Compound; Symmetry; System; Method; Remark; Surface energy [J/m2]; experiment
Sr2CN2Cl2; C2/m; (100) surface plane, d_slab = 14.3 Å; MACE-MPA-0 (machine-learned potential); -; 0.75; -
Pb2TeSe; Pmc21; (110) surface, 12.9 Å film; PBEsol; doubtful; 0.14; -
Fe2Ni; I4/mmm; (110) surface plane, d_slab = 8.8 Å; PET-OMat-S (machine-learned potential); -; 2.48; -
Ru (ruthenium); -; (0001) surface plane, d_slab = 8.6 Å; PBEsol; -; 3.08; -
Ca3Ag3P2As; P-62m; (10-10) surface plane, d_slab = 18.1 Å; PBEsol; -; 1.08; -
Bi2Se; P-3m1; (10-10) surface plane, d_slab = 10.8 Å; PBEsol; -; 0.41; -
monoclinic zirconium dioxide; P21/c; (010) surface plane, d_slab = 5.2 Å; rigid-ion Morse (force field); -; 3.77; ZrO2 (monoclinic, P21/c): mean surface energy = 2.9 J/m² (surface enthalpy, hydrated surface, averaged over facets, calorimetry on nanoparticles)
Ga4AlAs4Sb; Cm; (010) surface plane, d_slab = 6.1 Å; r²SCAN+rVV10; doubtful: it includes the strain energy of another functional's geometry; 0.86; -
YSc2N3; I4/mmm; (110) surface, 4.6 Å film; RPBE; doubtful: it includes the strain energy of another functional's geometry; 0.85; -
RuNiSi; P-62m; (10-10) surface, 11.5 Å film; PET-OMat-S (machine-learned potential); -; 2.06; -
In2Al3Sb5; R3m; (11-20) surface plane, d_slab = 4.5 Å; PBE; -; 0.36; -
FeB (iron monoboride); Pnma; (001) surface plane, d_slab = 7.9 Å; LDA; -; 3.67; -
cotunnite-type SrH2; Pnma; (001) surface, 7.2 Å film; PBEsol; -; 0.62; -
In2AlNSb2; I-4m2; (100) surface, 8.2 Å film; PBE; doubtful: it includes the strain energy of another functional's geometry; 0.28; -
AlN (aluminum nitride); F-43m; (110) surface plane, d_slab = 15.5 Å; r²SCAN; -; 2.54; -
IrRhZnGe; F-43m; (110) surface, 8.6 Å film; PBE; -; 1.12; -
orthorhombic lanthanum scandate; -; (100) surface plane, d_slab = 5.8 Å; MACE-MPA-0 (machine-learned potential); -; 1.01; -
hcp nickel; P63/mmc; (0001) surface plane, d_slab = 14.1 Å; PBE; doubtful: it includes the strain energy of another functional's geometry; 1.83; Ni (Fm-3m): mean surface energy = 1.94 J/m² (at melting point, in vacuum, zero creep)
Mg5Pb; P-62m; (10-10) surface plane, d_slab = 9.6 Å; PBEsol; -; 0.78; -
B2NP; P3m1; (11-20) surface plane, d_slab = 5.8 Å; r²SCAN; doubtful: it includes the strain energy of another functional's geometry; -0.48; -
orthorhombic tungsten diphosphide; -; (010) surface plane, d_slab = 16.7 Å; PBEsol; -; 1.70; -
BAlNP; R3m; (11-20) surface plane, d_slab = 6.3 Å; PET-MAD-S 1.6 (machine-learned potential); -; 1.54; -
PdZnAl; F-43m; (110) surface plane, d_slab = 4.1 Å; PBE; doubtful: it includes the strain energy of another functional's geometry; 1.00; -
AlSb (aluminum antimonide); -; (110) surface plane, d_slab = 13.1 Å; SevenNet-l3i5+D3(BJ) (machine-learned potential); -; 0.68; -